Relaxed structures from a DFT study of an O vacancy holding one H in amorphous Al-Sn-Zn oxide (Al:Sn:Zn = 1:2:4)

They can include metastable forms and reference structures, such as a clean host or a free molecule. Learned potentials proposed many of the starting structures, and made any amorphous part.

A periodic cell (Al10O95Sn20Zn40), relaxed in r2SCAN:
165
Lattice="12.6635 0 0 0 12.6635 0 0 0 12.6635" pbc="T T T"
O 5.765 7.821 0.072
O 11.612 4.29 0.209
Sn 9.634 11.842 0.207
Zn 3.494 11.855 0.492
Al 10.786 5.819 0.588
Zn 2.462 8.532 0.616
O 0.383 2.185 0.782
O 3.118 2.473 0.848
Zn 6.119 4.089 0.769
O 1.623 4.889 0.848
O 4.627 5.327 0.9
Zn 0.214 11.192 1.173
Al 8.992 3.423 1.334
O 1.794 12.25 1.316
O 9.274 5.153 1.424
Al 6.544 11.183 1.404
O 7.851 7.613 1.608
O 10.862 8.777 1.564
O 11.087 11.857 1.584
O 8.121 11.953 1.647
O 5.024 12.04 1.774
O 10.314 2.382 1.939
O 7.385 3.23 1.931
Zn 0.126 4.248 1.976
Sn 3.254 4.315 1.953
O 1.604 7.608 2.078
O 4.025 8.348 2.128
Sn 1.624 1.385 2.184
O 11.637 6.227 2.178
Sn 5.917 7.931 2.179
Sn 12.456 8.148 2.546
O 6.591 9.829 2.664
Zn 9.301 8.683 2.767
Zn 8.201 5.859 2.934
O 1.885 3.258 3.047
O 4.827 3.655 2.992
O 0.302 10.055 2.992
Al 2.905 7.617 3.296
O 12.573 1.216 3.396
Zn 11.383 11.234 3.441
Al 4.565 12.583 3.404
O 3.05 0.784 3.546
Zn 6.487 2.651 3.505
O 3.383 5.918 3.491
Zn 8.74 12.251 3.486
O 6.371 6.535 3.651
O 9.636 10.389 3.662
O 12.101 4.119 3.781
Sn 10.91 2.458 3.856
O 9.4 7.08 3.885
O 5.843 0.954 4.074
Sn 10.927 5.762 4.092
O 9.548 4.188 4.222
O 12.209 7.47 4.369
O 9.472 1.114 4.495
O 2.606 8.838 4.527
Al 6.423 10.175 4.46
O 4.828 11.184 4.535
Sn 4.918 4.965 4.552
Zn 2.767 2.489 4.662
Zn 1.189 10.322 4.804
O 7.445 11.592 4.82
O 5.311 8.806 4.898
O 6.581 3.901 5.013
Zn 0.226 0.708 5.248
O 12.315 11.564 5.157
Al 3.838 9.777 5.445
Zn 9.37 10.186 5.546
O 3.734 3.783 5.6
O 7.621 9.213 5.684
Zn 8.256 4.337 5.766
Sn 6.498 7.442 5.843
Sn 6.263 0.148 5.894
O 11.444 2.122 5.915
O 1.757 1.48 6.035
O 2.643 11.041 6.024
O 4.884 6.288 6.112
O 11.052 5.949 6.152
O 1.398 6.602 6.241
O 7.981 6.23 6.263
Sn 12.412 7.752 6.359
O 10.663 8.894 6.372
Zn 3.015 0.153 6.644
Sn 9.684 1.252 6.64
Zn 9.521 7.319 6.583
O 9.834 11.792 6.667
O 4.742 1.037 6.821
Zn 3.175 6.957 6.761
O 7.666 1.125 6.948
Zn 11.13 4.079 6.855
Zn 11.662 10.893 6.88
O 0.511 9.566 6.951
O 9.334 3.347 7.122
O 3.697 8.885 7.127
Zn 4.441 3.008 7.165
O 5.844 11.229 7.201
Zn 1.058 2.481 7.532
Zn 7.288 9.959 7.601
Zn 2.246 10.127 7.795
Zn 0.928 5.662 7.878
O 6.53 8.055 7.899
O 12.647 4.009 8.01
O 2.71 3.3 8.079
O 12.399 7.26 8.345
O 9.202 7.646 8.531
Zn 6.766 1.772 8.59
Zn 4.843 8.676 8.631
O 3.306 12.059 8.623
O 10.34 0.941 8.653
O 2.655 6.15 8.748
Zn 9.67 11.748 8.663
Al 5.077 11.802 8.725
O 0.91 0.956 8.757
O 5.423 3.224 8.78
Zn 9.032 4.1 8.992
Al 7.61 7.145 9.019
Zn 12.459 9.272 9.041
O 11.624 11.2 8.961
O 7.421 5.443 9.196
O 8.253 10.607 9.161
Zn 10.784 6.804 9.365
O 6.121 0.239 9.54
O 1.714 9.388 9.58
Sn 2.969 4.319 9.681
O 10.522 4.992 9.719
O 5.332 10.321 9.724
Sn 11.963 0.409 9.911
O 7.864 2.832 9.851
Zn 12.124 4.039 9.948
Zn 2.49 7.649 9.977
Sn 2.446 0.564 10.059
Zn 9.208 9.218 10.122
Sn 6.338 4.163 10.32
O 11.1 8.585 10.265
O 4.457 7.888 10.367
O 7.561 8.038 10.606
Zn 7.107 11.588 10.585
O 2.803 2.482 10.721
O 4.504 4.97 10.709
O 12.191 2.316 10.774
O 1.239 4.735 10.83
O 0.958 12.211 10.947
Zn 1.531 10.392 11.227
O 3.813 0.117 11.481
Zn 7.843 1.803 11.518
Sn 5.097 9.395 11.515
O 8.282 12.632 11.633
O 10.977 0.335 11.794
O 6.041 2.749 11.886
O 2.393 7.093 11.895
O 7.046 5.239 12.012
Zn 4.347 6.419 11.998
O 9.722 10.039 12.001
Zn 4.345 1.902 12.056
Zn 1.571 3.059 12.181
Al 1.088 5.935 12.192
Sn 11.235 8.64 12.246
Sn 7.801 7.021 12.316
O 9.795 7.025 12.263
O 3.307 9.998 12.303
O 9.268 2.783 12.368
O 12.254 6.82 12.405
O 6.378 10.62 12.391
Sn 11.214 2.278 12.584
O 0.36 9.631 12.609

A periodic cell (Al10HO94Sn20Zn40, charge +1), relaxed in r2SCAN:
165
Lattice="12.6635 0 0 0 12.6635 0 0 0 12.6635" pbc="T T T"
O 5.767 7.781 0.103
Sn 9.529 11.878 0.117
O 11.646 4.295 0.269
Zn 0.118 11.861 0.307
Zn 2.13 8.636 0.518
O 0.382 1.963 0.6
Zn 3.47 11.806 0.553
Al 10.765 5.811 0.653
Zn 6.145 4.092 0.771
O 3.089 2.5 0.853
O 1.593 4.908 0.883
O 4.656 5.304 1.003
O 11.112 11.961 1.336
O 1.741 12.223 1.301
Al 8.973 3.403 1.424
O 9.252 5.134 1.429
Al 6.528 11.171 1.418
O 8.091 11.999 1.611
O 7.841 7.593 1.654
O 10.939 8.859 1.667
O 5.012 12.027 1.793
O 10.346 2.386 1.971
O 7.34 3.24 2.009
Sn 3.221 4.313 1.979
Sn 1.609 1.363 2.149
Zn 0.106 4.37 2.113
O 1.564 7.722 2.105
O 4.052 8.359 2.127
Sn 5.917 7.911 2.228
O 11.601 6.185 2.265
Sn 12.419 8.061 2.742
Zn 9.219 8.689 2.735
O 6.623 9.83 2.681
Zn 11.308 10.871 2.827
O 1.756 3.258 3.011
Zn 8.226 5.814 3.049
O 4.632 3.575 3.201
Al 2.918 7.658 3.267
O 12.607 1.076 3.405
Al 4.574 12.6 3.414
O 3.066 0.825 3.503
O 3.318 5.936 3.476
O 0.111 9.911 3.466
Zn 8.694 12.304 3.471
Zn 6.42 2.723 3.596
O 9.582 10.448 3.565
O 6.35 6.508 3.712
Sn 10.988 2.295 3.869
O 11.962 4.061 3.891
O 9.426 7.181 3.927
O 5.854 0.965 4.086
O 9.284 4.386 4.178
Sn 10.828 5.733 4.216
O 9.371 1.188 4.472
O 12.306 7.218 4.494
Al 6.466 10.19 4.47
Zn 2.736 2.5 4.622
Sn 4.785 5.015 4.632
O 2.697 8.812 4.562
O 4.858 11.211 4.559
O 7.467 11.61 4.849
O 5.362 8.835 4.923
Zn 1.232 10.149 4.963
Zn 0.227 0.48 5.243
O 6.364 3.858 5.228
Al 3.894 9.798 5.465
Zn 9.425 10.19 5.462
H 12.514 11.63 5.59
O 3.402 3.968 5.695
O 7.671 9.221 5.705
Zn 8.136 4.346 5.804
Sn 6.256 0.156 5.905
O 11.489 1.839 5.881
Sn 6.504 7.445 5.855
O 1.747 1.407 5.97
O 2.67 11.045 6.037
O 4.863 6.335 6.154
O 1.515 6.516 6.238
O 10.963 6.028 6.27
O 7.982 6.254 6.313
O 10.734 8.945 6.349
Sn 12.482 7.593 6.488
Sn 9.665 1.252 6.622
Zn 9.489 7.447 6.581
O 9.899 11.779 6.596
Zn 3.03 0.151 6.657
O 4.729 1.108 6.799
O 0.6 9.492 6.776
Zn 3.202 7.069 6.901
Zn 11.667 10.75 6.893
O 7.639 1.122 6.993
Zn 1.734 4.807 6.994
Zn 4.365 3.019 7.111
O 9.33 3.33 7.07
Zn 10.988 4.353 7.244
O 3.754 8.945 7.169
O 5.818 11.258 7.227
Zn 0.882 2.267 7.458
Zn 7.279 9.965 7.585
O 0.084 3.961 7.788
Zn 2.234 10.108 7.792
O 6.529 8.07 7.915
O 2.576 3.28 8.041
O 12.42 7.425 8.456
O 9.2 7.667 8.547
O 10.27 0.902 8.63
Zn 6.621 1.797 8.587
Zn 9.645 11.691 8.578
O 2.813 6.063 8.696
Zn 4.864 8.667 8.697
O 3.271 12.066 8.651
O 0.883 0.865 8.787
Al 5.034 11.78 8.758
O 5.195 3.34 8.853
O 11.616 11.162 8.94
Zn 8.94 4.077 8.989
Al 7.611 7.151 9.024
O 7.392 5.444 9.209
Zn 12.406 9.279 9.158
O 8.23 10.599 9.162
O 10.617 4.927 9.307
Zn 10.801 6.828 9.33
O 1.719 9.337 9.531
O 6.017 0.278 9.562
Zn 12.324 4.078 9.745
Sn 3.068 4.276 9.655
Sn 11.871 0.436 9.85
O 7.745 2.848 9.822
O 5.331 10.333 9.785
Zn 2.449 7.526 9.909
Sn 2.411 0.541 10.112
Zn 9.166 9.219 10.177
Sn 6.277 4.215 10.367
O 4.413 7.886 10.403
O 11.032 8.568 10.357
O 7.558 8.008 10.631
Zn 7.031 11.573 10.552
O 12.048 2.38 10.652
O 2.79 2.458 10.699
O 1.264 4.708 10.835
O 4.454 4.955 10.881
O 0.879 12.188 11.027
Zn 1.612 10.345 11.133
O 3.751 0.103 11.54
Zn 7.783 1.834 11.513
O 8.227 12.661 11.53
Sn 5.065 9.361 11.572
O 10.966 0.33 11.714
O 6.012 2.749 11.907
O 2.324 7.107 11.889
O 7.081 5.215 12.03
Zn 4.322 1.889 12.072
Zn 4.26 6.441 12.118
O 9.663 10.021 12.073
Zn 1.567 3.092 12.19
Al 1.049 5.914 12.191
Sn 11.24 8.661 12.321
O 3.27 9.992 12.312
O 9.222 2.747 12.433
Sn 7.792 7.014 12.357
O 9.792 7.046 12.357
O 6.359 10.599 12.413
Sn 11.197 2.34 12.527
O 12.239 6.827 12.483
O 0.343 9.734 12.535

A periodic cell (Al10HO94Sn20Zn40, charge +1), relaxed in HSE06:
165
Lattice="12.6635 0 0 0 12.6635 0 0 0 12.6635" pbc="T T T"
O 5.759 7.779 0.1
Sn 9.534 11.868 0.125
O 11.629 4.295 0.27
Zn 0.114 11.886 0.309
Zn 2.11 8.633 0.512
O 0.357 1.965 0.629
Zn 3.473 11.816 0.555
Zn 6.158 4.083 0.735
Al 10.752 5.81 0.662
O 3.073 2.492 0.872
O 1.58 4.885 0.884
O 4.618 5.239 0.95
O 11.107 11.95 1.338
O 1.741 12.244 1.297
O 9.234 5.141 1.42
Al 6.531 11.165 1.425
Al 8.979 3.409 1.461
O 7.829 7.604 1.63
O 8.097 11.977 1.612
O 10.954 8.833 1.669
O 5.018 12.021 1.798
O 10.362 2.405 1.998
O 7.332 3.244 2.002
Sn 3.209 4.306 1.983
Zn 0.084 4.355 2.125
O 1.566 7.713 2.111
O 4.062 8.356 2.125
Sn 1.621 1.367 2.156
Sn 5.923 7.929 2.218
O 11.595 6.168 2.274
Sn 12.424 8.035 2.741
Zn 9.221 8.69 2.721
O 6.619 9.827 2.693
Zn 11.311 10.84 2.818
O 1.751 3.255 3.016
Zn 8.208 5.839 3.057
O 4.597 3.577 3.221
Al 2.931 7.659 3.259
O 12.635 1.072 3.414
O 0.121 9.882 3.444
Al 4.591 12.6 3.417
O 3.084 0.826 3.494
O 3.325 5.935 3.461
Zn 8.69 12.296 3.477
Zn 6.396 2.73 3.586
O 9.586 10.447 3.564
O 6.329 6.542 3.696
Sn 11.023 2.261 3.872
O 11.926 4.051 3.908
O 9.433 7.192 3.914
O 5.886 0.95 4.074
O 9.248 4.43 4.161
Sn 10.806 5.733 4.211
O 9.404 1.179 4.47
O 12.287 7.209 4.489
Al 6.463 10.191 4.483
Zn 2.768 2.493 4.622
Sn 4.769 5.022 4.634
O 2.72 8.809 4.556
O 4.862 11.216 4.567
Zn 1.245 10.126 4.941
O 7.465 11.603 4.859
O 5.364 8.848 4.95
O 6.353 3.89 5.199
Zn 0.258 0.49 5.262
Al 3.897 9.799 5.477
Zn 9.419 10.183 5.457
H 12.532 11.622 5.564
O 3.397 3.977 5.711
O 7.666 9.22 5.723
Zn 8.129 4.355 5.796
Sn 6.261 0.154 5.905
O 11.497 1.826 5.877
Sn 6.486 7.455 5.866
O 1.774 1.412 5.989
O 2.672 11.035 6.047
O 4.847 6.35 6.136
O 1.494 6.518 6.235
O 10.954 6.023 6.256
O 7.96 6.27 6.299
O 10.732 8.941 6.341
Sn 12.466 7.589 6.473
Sn 9.684 1.243 6.61
Zn 9.479 7.447 6.577
O 9.918 11.781 6.586
Zn 3.056 0.138 6.666
O 4.73 1.118 6.728
O 0.591 9.475 6.739
Zn 1.75 4.786 6.933
Zn 3.181 7.072 6.907
Zn 11.673 10.743 6.88
O 7.673 1.09 6.971
O 9.343 3.319 7.046
Zn 4.401 3.033 7.135
Zn 11.012 4.342 7.223
O 3.749 8.939 7.182
O 5.814 11.272 7.241
Zn 0.94 2.27 7.488
Zn 7.265 9.969 7.6
O 0.112 3.953 7.784
Zn 2.208 10.069 7.768
O 6.519 8.064 7.925
O 2.625 3.323 8.082
O 12.391 7.452 8.43
O 9.187 7.666 8.543
O 10.293 0.896 8.617
Zn 6.722 1.774 8.594
Zn 9.661 11.685 8.563
O 2.761 6.112 8.719
Zn 4.867 8.68 8.714
O 3.297 12.138 8.675
O 0.878 0.889 8.824
O 5.383 3.263 8.762
Al 5.045 11.796 8.78
O 11.627 11.172 8.941
Zn 8.942 4.081 8.964
Al 7.607 7.141 9.024
O 7.399 5.439 9.2
Zn 12.383 9.283 9.167
O 8.25 10.593 9.166
O 10.621 4.931 9.27
Zn 10.792 6.832 9.311
O 1.695 9.365 9.532
O 6.07 0.262 9.561
Zn 12.283 4.057 9.739
Sn 2.935 4.354 9.698
O 5.315 10.338 9.805
Sn 11.866 0.439 9.861
O 7.811 2.851 9.865
Zn 2.429 7.569 9.941
Sn 2.408 0.571 10.127
Zn 9.16 9.2 10.187
Sn 6.283 4.181 10.317
O 4.398 7.903 10.422
O 11.028 8.555 10.375
O 7.567 7.986 10.635
Zn 7.056 11.562 10.559
O 12.023 2.377 10.67
O 2.748 2.494 10.711
O 1.21 4.732 10.847
O 4.456 4.94 10.778
O 0.881 12.21 11.029
Zn 1.607 10.37 11.138
O 3.735 0.136 11.545
Zn 7.792 1.833 11.537
Sn 5.05 9.363 11.59
O 8.231 12.653 11.565
O 10.967 0.327 11.72
O 6.003 2.753 11.874
O 2.317 7.089 11.9
O 7.041 5.231 11.992
Zn 4.305 1.921 12.071
Zn 4.285 6.408 12.078
O 9.68 10.021 12.086
Zn 1.546 3.09 12.227
Al 1.031 5.919 12.222
Sn 11.236 8.657 12.329
O 3.265 9.997 12.315
Sn 7.789 6.996 12.353
O 9.783 7.043 12.362
O 6.347 10.584 12.428
Sn 11.188 2.342 12.541
O 9.226 2.722 12.484
O 12.23 6.833 12.508
O 0.336 9.724 12.523

A periodic cell (Al10O95Sn20Zn40), relaxed in HSE06:
165
Lattice="12.6635 0 0 0 12.6635 0 0 0 12.6635" pbc="T T T"
O 5.759 7.83 0.069
O 11.606 4.286 0.222
Sn 9.64 11.838 0.211
Zn 3.487 11.861 0.505
Al 10.784 5.817 0.598
Zn 2.479 8.515 0.622
Zn 6.127 4.083 0.748
O 0.379 2.176 0.78
O 3.11 2.477 0.854
O 1.622 4.885 0.855
O 4.606 5.288 0.869
Zn 0.213 11.183 1.179
Al 9.001 3.424 1.345
O 1.784 12.262 1.329
O 9.266 5.155 1.426
Al 6.543 11.184 1.408
O 7.842 7.624 1.586
O 10.882 8.753 1.568
O 11.081 11.847 1.585
O 8.126 11.935 1.646
O 5.028 12.041 1.783
O 10.324 2.391 1.95
O 7.388 3.219 1.914
Sn 3.253 4.31 1.95
Zn 0.12 4.249 1.983
O 1.607 7.609 2.09
O 4.032 8.337 2.124
Sn 1.624 1.393 2.185
O 11.64 6.216 2.186
Sn 5.922 7.949 2.166
Sn 12.463 8.128 2.553
O 6.581 9.829 2.67
Zn 9.316 8.68 2.763
Zn 8.189 5.882 2.924
O 1.892 3.26 3.042
O 4.822 3.668 2.987
O 0.299 10.03 2.995
Al 2.917 7.615 3.296
O 12.583 1.245 3.394
Zn 11.388 11.208 3.443
Al 4.571 12.587 3.41
O 3.059 0.792 3.532
Zn 6.476 2.657 3.493
O 3.39 5.916 3.48
Zn 8.733 12.247 3.489
O 6.358 6.564 3.623
O 9.635 10.388 3.666
O 12.096 4.119 3.789
Sn 10.912 2.463 3.86
O 9.41 7.069 3.868
O 5.85 0.952 4.083
Sn 10.924 5.753 4.09
O 9.565 4.18 4.228
O 12.196 7.463 4.367
O 9.488 1.112 4.495
Sn 4.919 4.972 4.539
O 2.624 8.835 4.525
Al 6.417 10.179 4.468
O 4.826 11.188 4.542
Zn 2.771 2.495 4.664
Zn 1.197 10.314 4.804
O 7.435 11.592 4.823
O 5.314 8.815 4.915
O 6.593 3.941 4.968
O 12.337 11.574 5.146
Zn 0.234 0.725 5.237
Al 3.842 9.776 5.453
Zn 9.366 10.176 5.545
O 3.761 3.783 5.591
O 7.611 9.218 5.7
Zn 8.26 4.343 5.758
Sn 6.266 0.145 5.898
O 11.437 2.117 5.909
Sn 6.489 7.454 5.851
O 1.769 1.477 6.042
O 2.652 11.031 6.041
O 11.046 5.944 6.141
O 4.88 6.301 6.083
O 7.965 6.246 6.241
O 1.381 6.615 6.241
Sn 12.393 7.749 6.348
O 10.657 8.884 6.365
Sn 9.691 1.248 6.63
Zn 9.516 7.309 6.59
Zn 3.025 0.146 6.66
Zn 3.165 6.955 6.747
O 9.846 11.797 6.654
O 4.753 1.034 6.808
Zn 11.139 4.066 6.843
O 7.681 1.107 6.937
O 0.501 9.553 6.916
Zn 11.674 10.903 6.862
O 9.337 3.337 7.113
O 3.7 8.872 7.133
Zn 4.449 3.008 7.169
O 5.844 11.24 7.215
Zn 1.089 2.487 7.545
Zn 7.277 9.962 7.62
Zn 2.226 10.082 7.777
Zn 0.91 5.681 7.875
O 6.527 8.048 7.906
O 12.657 4.01 8.004
O 2.732 3.323 8.095
O 12.373 7.275 8.327
O 9.194 7.639 8.53
O 10.357 0.933 8.638
Zn 6.798 1.759 8.593
Zn 4.85 8.684 8.642
Zn 9.687 11.74 8.643
O 3.319 12.104 8.647
O 5.484 3.22 8.745
Al 5.079 11.814 8.739
O 0.908 0.977 8.785
O 2.627 6.153 8.763
Zn 9.029 4.096 8.986
Al 7.61 7.138 9.022
Zn 12.438 9.267 9.039
O 11.636 11.208 8.954
O 7.418 5.441 9.196
O 8.269 10.606 9.169
Zn 10.774 6.805 9.368
O 6.14 0.233 9.546
O 1.693 9.383 9.574
Sn 2.937 4.337 9.695
O 10.525 4.988 9.698
O 5.323 10.328 9.738
Sn 11.96 0.413 9.914
O 7.875 2.836 9.866
Zn 12.115 4.023 9.937
Zn 2.481 7.652 9.995
Sn 2.437 0.575 10.074
Zn 9.201 9.21 10.142
Sn 6.338 4.154 10.301
O 11.092 8.579 10.283
O 4.445 7.908 10.379
O 7.574 8.019 10.612
Zn 7.121 11.589 10.594
O 2.786 2.492 10.718
O 4.508 4.97 10.66
O 12.164 2.31 10.779
O 1.23 4.74 10.84
O 0.952 12.214 10.936
Zn 1.517 10.392 11.222
O 3.789 0.134 11.494
Zn 7.851 1.808 11.531
Sn 5.08 9.404 11.525
O 8.28 12.63 11.663
O 10.971 0.336 11.797
O 6.032 2.757 11.863
O 2.391 7.081 11.904
O 7.028 5.254 11.993
Zn 4.362 6.402 11.98
O 9.735 10.038 12.021
Zn 4.334 1.917 12.053
Zn 1.569 3.067 12.197
Al 1.082 5.933 12.207
Sn 7.804 7.011 12.315
O 9.793 7.021 12.275
Sn 11.235 8.633 12.255
O 3.302 9.999 12.307
O 9.28 2.774 12.388
O 12.251 6.82 12.416
O 6.361 10.614 12.4
Sn 11.216 2.277 12.591
O 0.342 9.634 12.598

A periodic cell (Al10O95Sn20Zn40), relaxed in r2SCAN:
165
Lattice="12.6635 0 0 0 12.6635 0 0 0 12.6635" pbc="T T T"
O 5.773 7.837 0.092
O 11.621 4.304 0.226
Sn 9.629 11.859 0.23
Zn 3.492 11.84 0.539
Al 10.784 5.822 0.634
Zn 2.333 8.561 0.589
O 0.409 2.162 0.716
O 3.121 2.518 0.826
Zn 6.115 4.108 0.835
O 1.622 4.918 0.862
O 4.651 5.388 0.964
Zn 0.218 11.179 1.203
O 1.79 12.246 1.341
Al 9 3.423 1.366
Al 6.545 11.191 1.426
O 9.279 5.152 1.461
O 7.849 7.614 1.643
O 10.864 8.748 1.606
O 11.09 11.843 1.597
O 8.116 11.976 1.665
O 5.031 12.056 1.8
O 10.338 2.401 1.963
O 7.393 3.224 1.968
Zn 0.135 4.296 2.026
Sn 3.256 4.342 1.957
O 1.597 7.615 2.095
O 4.03 8.362 2.129
Sn 1.608 1.398 2.167
O 11.645 6.209 2.227
Sn 5.912 7.933 2.206
Sn 12.451 8.125 2.613
O 6.598 9.837 2.682
Zn 9.285 8.694 2.79
O 1.871 3.279 3.028
O 4.828 3.666 3.004
Zn 8.231 5.865 2.979
O 0.298 10.034 3.013
Al 2.913 7.636 3.294
O 12.585 1.228 3.384
Zn 11.372 11.205 3.449
Al 4.564 12.602 3.424
O 3.058 0.821 3.521
Zn 6.496 2.667 3.547
O 3.381 5.934 3.498
Zn 8.733 12.282 3.506
O 6.381 6.535 3.681
O 9.608 10.403 3.67
O 12.101 4.119 3.838
Sn 10.916 2.456 3.903
O 9.424 7.104 3.925
O 5.821 0.982 4.123
O 9.529 4.228 4.242
Sn 10.934 5.761 4.162
O 12.245 7.434 4.436
O 9.396 1.174 4.501
O 2.633 8.842 4.54
Al 6.43 10.193 4.475
O 4.832 11.2 4.549
Zn 2.749 2.494 4.642
Sn 4.911 4.99 4.557
O 7.438 11.615 4.841
O 5.325 8.821 4.914
Zn 1.161 10.261 4.866
O 6.54 3.896 5.081
Zn 0.231 0.655 5.226
O 12.286 11.536 5.156
Al 3.847 9.803 5.448
O 3.667 3.834 5.585
Zn 9.372 10.21 5.559
O 7.627 9.23 5.717
Zn 8.243 4.353 5.775
Sn 6.274 0.176 5.928
O 11.461 1.977 5.911
Sn 6.505 7.454 5.862
O 1.772 1.448 6.016
O 2.664 11.062 6.04
O 4.895 6.299 6.125
O 11.036 6.03 6.224
O 1.48 6.559 6.202
O 7.994 6.252 6.293
O 10.695 8.941 6.399
Sn 12.466 7.684 6.451
Zn 9.506 7.41 6.584
Zn 3.041 0.155 6.667
Sn 9.682 1.268 6.659
O 9.808 11.81 6.676
Zn 3.221 7.042 6.803
O 0.592 9.535 6.798
O 4.757 1.091 6.882
Zn 11.651 10.814 6.867
O 7.642 1.168 7.003
Zn 4.368 3.033 7.141
O 9.314 3.353 7.132
O 3.73 8.926 7.147
Zn 10.967 4.37 7.246
O 5.848 11.268 7.235
Zn 1.449 5.102 7.375
Zn 0.929 2.345 7.493
Zn 7.281 9.972 7.626
Zn 2.226 10.12 7.789
O 0.009 3.957 7.926
O 6.524 8.065 7.924
O 2.559 3.46 7.966
O 12.439 7.406 8.422
Zn 6.618 1.803 8.602
O 9.195 7.646 8.55
O 3.304 12.067 8.646
O 10.321 0.929 8.686
O 2.762 6.112 8.706
Zn 4.843 8.678 8.676
Zn 9.666 11.732 8.655
O 0.901 0.913 8.779
Al 5.067 11.801 8.762
O 5.18 3.33 8.89
O 11.627 11.178 8.946
Zn 8.929 4.084 9.026
Al 7.605 7.15 9.038
Zn 12.427 9.297 9.107
O 7.373 5.447 9.237
O 8.24 10.618 9.194
Zn 10.82 6.841 9.328
O 10.587 4.952 9.362
O 6.066 0.27 9.593
O 1.713 9.393 9.573
Sn 3.089 4.289 9.656
O 7.74 2.84 9.848
O 5.34 10.331 9.757
Sn 11.934 0.411 9.926
Zn 12.239 4.066 9.872
Zn 2.436 7.594 9.913
Sn 2.428 0.529 10.095
Zn 9.183 9.23 10.172
O 11.054 8.586 10.325
Sn 6.287 4.205 10.408
O 4.417 7.908 10.399
O 7.557 8.032 10.628
Zn 7.093 11.608 10.61
O 12.13 2.347 10.734
O 2.817 2.462 10.657
O 1.28 4.716 10.827
O 4.471 4.984 10.861
O 0.924 12.199 10.973
Zn 1.526 10.382 11.222
O 3.786 0.112 11.526
Zn 7.824 1.82 11.545
Sn 5.072 9.405 11.549
O 8.274 12.651 11.651
O 10.969 0.349 11.812
O 6.029 2.762 11.941
O 2.341 7.115 11.873
Zn 4.344 1.891 12.065
O 7.076 5.23 12.064
Zn 4.28 6.48 12.07
O 9.703 10.041 12.058
Zn 1.6 3.09 12.159
Al 1.07 5.923 12.18
Sn 7.79 7.033 12.35
O 9.784 7.007 12.29
Sn 11.22 8.632 12.292
O 3.283 10.006 12.328
O 9.261 2.802 12.382
O 12.239 6.812 12.43
O 6.36 10.635 12.412
Sn 11.222 2.304 12.58
O 0.371 9.616 12.627
